Task: estimate the SevenNet-l3i5 (machine-learned potential) result for TiWO4 (space group No. 18).
Answer: cell volume per atom 11 Å^3/atom

Q: What does r²SCAN give for Nb2Ni2GeSi (space group Pmc21)?
A: The cell volume per atom is 14 Å^3/atom.